First-principles data

## Hf$_2$CoPt$_3$Si$_4$ (Cm)
GGA-PBEsol results
average bond length from Pt to its 4 closest atoms: 2.408 Å

## Na$_4$PtO$_4$ (I4/m)
GGA-PBEsol results
remark: doubtful: a missing or small moment may come from starting with too little spin, or none
average bond length from Pt to its 4 closest atoms: 1.939 Å